Computed values

r2SCAN ΔSCF on r2SCAN+rVV10 geometries gives a Ru atom (bonded to 8 C, and to Cu of the surface) of intact adsorbed RuCpEt(CO)2 on uncovered (111) face of copper (at a coverage of 1.14/nm²) (remark: its lab check passed, but had no case like this; its calibration, in a metal, may not carry over; less sure for a transition metal in a compound) a Ru 3d5/2 core-level binding energy (CLBE, Fermi-level reference, aligned to one measured peak) of 280.74 eV. r2SCAN+rVV10//rev-vdW-DF2 gives the reaction Ru(Me-amd)2(CO)2* + H* → Ru(Me-amd)(CO)2* + HMe-amd* on Ru(10-15) precovered with 11.8 H per nm² (1.69 nm² cell, HMe-amd: N,N'-dimethylacetamidine, Me-amd: N,N'-dimethylacetamidinate) (remark: the same calculation in rev-vdW-DF2 missed its lab check on clean surfaces' barriers; an adsorbed state may be short-lived; the barrier may be far too high, as the path may not begin at the reactant's lowest pose; the barrier may be too low, as DFT didn't follow the whole path; DFT didn't follow the whole path) an activation energy relative to the separately adsorbed reactants of 2.46 eV. optB88-vdW//rev-vdW-DF2 predicts that Al(CH3)I2 adsorbed on Al/Cu-terminated θ-CuAl2(101) (remark: the same calculation in rev-vdW-DF2 missed its lab check; some starts fell apart, so it may be short-lived) has an adsorbate binding energy (negative = attractive) of -1.71 eV and a formation energy taking Al(s), CH4(g), HI(g) and H2(g) as the reference states of -3.22 eV. HSE06//r2SCAN+rVV10 gives anatase TiO2(101), fluorinated (5.2 terminal + 5.2 bridging F nm⁻²), with 5.2 O nm⁻² each exchanged for 2 F (1.16 nm^2 surface supercell) (remark: a rebuilt layer, which a real surface needn't reach) an E_HOMO of the slab's top half (vs. vacuum level) of -10.39 eV and a CBM of the slab's upper half vs. vacuum of -6.40 eV. rev-vdW-DF2 gives the *Al(CH3CH(CH2)CH3)2 + *RuCl2(CO)3 → *Al(CH3CH(CH2)CH3)2Cl + *RuCl(CO)3 step over the Al–Ru-terminated RuAl (110) facet (remark: this method puts whole depositions too far uphill) a ΔEr (each adsorbed species calculated separately) of -0.91 eV. r2SCAN+rVV10 gives an individual Na adatom on a bare (-111)-oriented monoclinic ZrO2 substrate (remark: this method missed its lab check on barriers) an adatom migration barrier for hopping in the most favourable direction of 0.507 eV and a ΔE_hop, second easiest direction of 0.630 eV. HSE06 + transition-state theory with a kT/h prefactor gives an O vacancy near the interface of HfO2/SiO2 on Si(001) (model 2) (0.5 Å into the Si from interface 1, the upper (001) face of Si against SiO2, total charge 0, reaction: Si-Si + H2O → Si-OH + H-Si) (remark: one path at one site in one model; not checked against measurements) a log10 of the forward rate constant (s⁻¹) from the ZPE-corrected barrier at 125 °C of -4.4, a log10 of the forward rate constant (s⁻¹) from the ZPE-corrected barrier at 400 °C of 2.9, a zero-point-corrected log10 of the reverse reaction rate in s⁻¹ at 125 °C of -8.0 and a zero-point-corrected log10 of the reverse reaction rate in s⁻¹ at 400 °C of 0.8. r2SCAN molecular dynamics predicts that the recoil ejection of Cl from the surface of Mo(110), with half a layer of O in threefold hollows (2×1), then modified (added Cl: 7.2 per nm²) (PKA: outermost Cl with 3 Cl–Mo bonds to the surface, E_PKA = 3.317 eV, direction: outward normal, cell: 1.12 nm², temperature: 0 K, one trajectory) (remark: the fragment may still share charge with the slab where its flight was stopped) has a ΔE_pot at 13.99 fs of 0.57 eV, a ΔE_pot at 26.3 fs of 1.16 eV, a ΔE_pot at 43.5 fs of 1.73 eV, a ΔE_pot at 64.5 fs of 2.15 eV and a ΔE_pot at 85.5 fs of 2.35 eV. r2SCAN + one-dimensional multiphonon theory with HSE06 coupling predicts that a pair made of N incorporated on the O sublattice and Li incorporated on the Zn sublattice in InGaZnO4 (P2/m) (cation-ordered model, O sublattice site surrounded by 2 Ga + 2 Zn at 2.03 Å on average, spin moment 2 μB at charge +2 and 1 μB at charge +1, higher-energy local minimum at charge +1) (remark: one charge is never the lowest (negative U); from an extrapolated curve; near or past the s-wave limit, so it only shows fast capture; depends on where the coupling is taken; such values missed their lab check badly, and real capture can be far faster) has a direct multiphonon electron capture cross-section at 300 K, charge state +2 of 1.1e-12 cm². DFT (r2SCAN) gives antipolar orthorhombic ZrO2 (Pbca) with 3.12% of the cations replaced by V and 1.56% of the anions by N (fully relaxed, single Zr31VO63N SQS) (remark: not checked against measurements) a total energy difference with respect to the polar Pca2_1 polymorph of -2.3 meV per formula unit. r2SCAN+rVV10 gives the band of the umbrella of CH3 bonded to C (2 modes per cell) at the reacting site before the step ZnEt* → Zn* + Et* (earlier: ZnEt2 dissociates at its bond to Et) on uncovered (111) face of iridium (supercell cross-section 1.0 nm²) (remark: not checked against measurements; noisy force constants) an infrared band strength per cell for out-of-plane polarisation of 2.7 km/mol. TASK on r2SCAN geometries predicts that BAs (F-43m) with O replacing 1.56% of the As atoms (5.7×10²⁰ cm⁻³) (periodically repeated neutral impurities of C2v symmetry, r2SCAN lattice of the pure host, spin-orbit coupling not included) (remark: not checked against measurements; another form is close in energy, and other methods may prefer it) has a calculated first moment of the lowest majority-spin in-gap impurity band above the VBM of 0.18 eV, a calculated onset of the lowest majority-spin impurity band in the gap relative to E_VBM of 0.09 eV, a calculated upper edge of the lowest impurity band for majority spin in the forbidden gap relative to the valence-band top of 0.30 eV, an occupancy of the lowest majority-spin impurity band in the band gap of 100 %, a localisation on the O atom of the lowest majority-spin in-gap impurity band of 5 % and an oxygen-neighbour weight of the lowest majority-spin impurity band in the gap of 43 %. B3LYP-D4/C-PCM gives the aqueous oxidation of the Ge-Ge bond of Ge(GeH3)2(OH)-GeH3 (a cluster model of germanium) by peracetic acid with HF (3 further explicit waters, etchant at 1 mol/L, its parts already together, multistep oxidation) (remark: this method missed its lab check; ωB97M-V's barriers for Ge and SiGe are far above those from measured etch rates) a Gibbs free energy rise ΔG (25 °C, between the two barrier-defining points of ωB97M-V) of 73.6 kJ/mol. ωB97M-V/SMD//B3LYP-D4 predicts that the second transition state for hydrolysis of the Si–O bond in the SiO2 cluster model SiF3-OSiH3 in water (1 further explicit water, in pure water, associative path; at this point: 2 H transfers) has a Si–O(leaving group) Wiberg bond index of 0.57, a central Si atomic charge (IAO) of 2.02 e and a charge of the departing O atom in the intrinsic atomic orbital basis of -1.03 e. DFT (r2SCAN) predicts that an O atom (bonded to 2 Ga and 2 Zn; 2.74 Å from the defect) at an O vacancy holding one H (charge -1; as H on metal; the missing O was bonded to 3 Ga; nearest metals Ga at 1.7 Å, Ga at 1.8 Å, Ga at 2.2 Å, Zn at 2.9 Å and Ga at 3.1 Å) in a-GaZnO (Ga:Zn = 2:1) (remark: not checked against measurements; a learned potential made the glass; metals trap two of the electrons; without the cell's charged background, about 0.2 eV higher per unit of positive charge; with the core hole its sign may differ) has an initial-state contribution to the O 1s binding energy shift from the average over O atoms in the defect-free film of 0.71 eV and an O 1s BE shift (initial state only, same atom, defective minus pristine) of -0.26 eV. LAK on r2SCAN geometries gives an O atom (bonded to 1 In, 1 Ga and 1 Zn; 2.90 Å from the defect) at an O vacancy holding one H (charge -1; as H on metal; the missing O was bonded to 2 In, 1 Ga and 1 Zn; nearest metals In at 1.7 Å, Zn at 2.2 Å, Ga at 2.3 Å, In at 3.1 Å and Ga at 3.4 Å) in In-Ga-Zn oxide (amorphous, 2:3:1 metal atomic ratio) (remark: such values missed their lab check; a learned potential made the glass; it may ionize in a larger cell; metals trap two of the electrons, and in HSE06 such forms are almost never as stable as charge +1) a ¹⁷O quadrupolar coupling constant C_Q of 4.54 MHz. r2SCAN+rVV10 predicts that a surface Hf atom (bonded to 6 O, and to N of the adsorbate; 1.9 Å below the adsorbate-free surface's top heavy atom) beside the adsorbed product of the step O-H* + SiH(NMe2)3 → O-SiH(NMe2)2* + HNMe2 on hydroxylated monoclinic HfO2(-111) slab carrying 2.3 terminal OH groups, 2.3 bridging OH groups and 2.3 H2O molecules per square nanometer of surface (at a coverage of 0.76/nm²) (remark: the product may have lower forms) has a shortest Hf-O bond distance of 2.07 Å, a longest Hf-O bond distance of 2.19 Å and a surface–adsorbate Hf–N bond length of 2.45 Å. harmonic transition-state theory on optB88-vdW//rev-vdW-DF2 predicts that the elementary step TaF5* → TaF4* + F* on the Si-terminated (10-12) surface of TaSi2 at a preadsorbed Si coverage of 15.7 nm⁻² (cell cross-section 1.53 nm^2) (remark: the same calculation in rev-vdW-DF2 missed its lab check on clean surfaces' barriers; the surface itself rearranges; the layer rearranges into a lower form than its reference; the layer has a lower arrangement that the search missed; the layer is metastable) has a log10 of the reverse rate constant in s⁻¹ at 300 °C, per site at unit coverages of 12.0. r2SCAN+rVV10 gives the reaction Al(OH)* + 2 F* → Al vacancy + AlF2(OH)(g) at a top Al atom (originally bonded to 5 F) on fivefold-coordinated site on the α-AlF3 (01-12) surface (1.92 nm^2 surface supercell) (remark: not checked against measurements) an etch product desorption energy of 6.06 eV. DFT (r2SCAN) predicts that a Zn atom (bonded to 4 O; 2.15 Å from the defect) at an O vacancy with one H 3.1 Å away (charge -1; as H on metal; the missing O was bonded to 1 Ga and 2 Zn; the metals nearest to the vacant site are Zn at 1.6 Å, Ga at 1.6 Å, Zn at 2.2 Å, Zn at 2.6 Å and In at 3.3 Å) in In-Ga-Zn oxide (amorphous, 2:1:1 metal atomic ratio) (remark: not checked against measurements; a learned potential made the glass; the structure isn't a minimum in HSE06; it may ionize in a larger cell; metals trap two of the electrons, and in HSE06 such forms are almost never as stable as charge +1; without the cell's charged background, about 0.2 eV higher per unit of positive charge; with the core hole its sign may differ) has an initial-state contribution to the Zn 1s binding energy shift from the average over Zn atoms in the defect-free film of -0.01 eV and a Zn 1s BE shift (initial state only, same atom, defective minus pristine) of -0.01 eV. hybrid DFT (HSE06) predicts that O on N's site with added H near the interface of Al2SiO5 on GaN(0001) (4.1 Å inside GaN from interface 1, Al2SiO5/GaN on the (0001) Ga face) (remark: one site in one model; its depth differs with its charge; this method missed its lab check) has a +2/0 CTL relative to the GaN VBM of 2.43 eV. hybrid DFT (HSE06) predicts that a pair made of H at an interstitial site and La incorporated on the Al sublattice in alpha-Al2O3 (R-3c) (energetically preferred configuration in each charge state) (remark: not checked against measurements) has an algebraically smallest eigenvalue of Pij, the elastic dipole tensor, in the +1 charge state with EF at the valence-band edge (positive if the crystal expands) of 29.1 eV, an elastic dipole tensor, middle principal component, q = +1, EF at VBM, positive if the defect expands the lattice of 34.4 eV and a highest principal component of the elastic dipole tensor, P_max (charge state +1, Fermi level at the valence band maximum, positive for expansion of the host) of 37.9 eV. optB88-vdW on rev-vdW-DF2 geometries predicts that an ordered monolayer of the sulfonic acid C18H38O3S (R-SO3H → RSO3* + H*, R = octadecyl, H* on a surface anion) on bare AlN(10-10) (3.24 molecules per nm², 1 per cell) (remark: not checked against measurements) has an energy of reaction per attached molecule starting from the unfunctionalised substrate and the gas (negative if downhill) of -7.07 eV. rev-vdW-DF2 gives dimethylamine (DMA) on clean Au(111) (non-dissociative adsorption, θ = 0.86 nm⁻²) (remark: the real surface's reconstruction is left out) a length of the shortest adsorbate-to-surface N-Au bond of 2.39 Å.